Calculated properties

1. Zr$_{2}$Ta$_{2}$WC$_{5}$ in #8, Al$_{Zr}$ (site 2 of 2), sublattice concentration 1/6: HSEsol average DOS within approximately ±0.4 eV of the Fermi level 0.211 states/eV per atom
2. ordered Hf$_{0.625}$Zr$_{0.375}$C in #156, Vac$_{C}^{0}$ (site 8 of 8), 48-site supercell: r2SCAN meta-GGA average DOS within approximately ±0.4 eV of the Fermi level 0.226 states/eV per atom
3. CrAu$_{6}$In in #123: HSE12s (remark: not the ground state) average DOS within approximately ±0.4 eV of the Fermi level 0.284 states/eV per atom, spin polarization ratio near the Fermi energy 5.79 %, largest single-site spin moment (m$_{max}$) 4.248 μ_B
4. rutile-type RuO$_{2}$: BLYP average DOS within approximately ±0.4 eV of the Fermi level 0.693 states/eV per atom